- HfO2 (Pca21), Al on Hf's site next to F on O's site, charge -1, spin 1/2, on the O site with 3 Hf at a mean 2.10 Å, about C1 symmetry, nucleus: F with 1 Al at 1.94 Å and 2 Hf at 2.40 to 2.47 Å, part of the defect, 2.47 Å from the atom with the most spin: HSE06 (remark: this charge is never the stable one; the electron may be partly the host's own) net spin on the atom (in its Voronoi cell) 0.067 electrons, net s spin on the atom (in its PAW sphere) 0.002 electrons, net p spin on the atom (in its PAW sphere) 0.010 electrons
- 4H-SiC, interstitial ruthenium, 4H polytype, charge +1, spin 1/2, about Cs symmetry, nucleus: C with 4 Si at 1.86 to 1.98 Å and 1 Ru at 2.35 Å, 2.35 Å from the atom with the most spin: PBEsol on HSE06 geometries net spin on the atom (in its Voronoi cell) 0.062 electrons